Simulation summary

1. AgInP2Se6 (space group P-31c): r2SCAN+D3(BJ) effective mass of electrons 0.21 m₀
2. cubic potassium trifluorocuprate(II), Cl dopant on a F site (ClF), with 16.7% chlorine: DFT-r2SCAN average distance from the impurity site to the 2 nearest atoms 2.256 Å, change in average atomic volume 11.82 %
3. Ba8Sb4OH2 (space group I4/mmm), neutral H vacancy, 30-atom cell: TASK total spin moment ms of the cell 1.022 μ_B, max. atomic spin moment ms 0.036 μ_B
4. Ga7P4As2Sb (space group R3m), In substituting for Ga (site 3 of 7), 1 in 21: DFT-HSE06 energy of substitution 0.38 eV
5. Hf5NbRh4 (110) (space group P4/mmm), film thickness 7.0 Å: DFT-r2SCAN (remark: doubtful) electronic density of states near the Fermi level (within about 0.2 eV) 0.861 states/eV per atom
6. CaAu2Si2, film with its surfaces parallel to the (100) planes, ~11 Å thick: DFT (LDA) electronic density of states near the Fermi level (within about 0.2 eV) 0.423 states/eV per atom
7. MoVSe2Te2 (space group P3m1), Cr dopant on a vanadium site (Cr_V), 1/4 substitution: rVV10 energy of substitution 0.80 eV
8. CsRbMnI6 (space group F-43m): DFT-HSE06 theoretical E_gap 0.00 eV
9. RaCd2Sb2 (11-20) (space group P-3m1), film thickness 12.0 Å: r2SCAN+SOC ionisation energy 3.73 eV
10. CeIrSb (space group Pnma), neutral Ce monovacancy (VCe), supercell of 24 atoms: DFT-PBEsol theoretical highest occupied to lowest unoccupied eigenvalue gap 0.000 eV
11. Mg3Zn5S5Te3 (space group P3m1), Sb substituting for Zn (site 5 of 5), 1 in 15: DFT-HSE06 theoretical width of the largest electronic gap close to EF 0.872 eV, total spin moment ms of the cell 1 μ_B, max. atomic spin moment ms 0.416 μ_B
12. Y8CoIn3 (space group P6_3mc), neutral Y monovacancy (VY) (site 2 of 4), 24-atom supercell, elemental reference states: DFT (LDA) (remark: doubtful: it includes the strain energy of another functional's geometry) formation energy E_f 2.52 eV
13. BaMnWO6 (space group P312), neutral Ba interstitial (Ba_i), supercell of 27 atoms: MS-B86bl total spin moment ms of the cell 11 μ_B, max. atomic spin moment ms 4.439 μ_B
14. Ba2AuN (11-20) (space group R-3m), film thickness 10.0 Å: DFT-HSE06 ionisation energy 3.00 eV
15. Ga6Al2PNAs6 (space group Amm2): PET-OMat-S (machine-learned potential) formation enthalpy -0.36 eV/atom
16. pyrite lithium superoxide (001), film thickness 12.0 Å: r2SCAN-L electronic density of states near the Fermi level (within about 0.2 eV) 0.373 states/eV per atom